ωB97M-V//ωB97X-D3(BJ) gives gaseous CoI(CO)2 (name: dicarbonyliodocobalt) (remark: not checked against measurements; spin-contaminated; probably a little low, as the bonds to iodine come out too short) an electron affinity at the fixed neutral geometry of 1.30 eV and a vertical detachment energy (VDE) of the anion of 2.00 eV.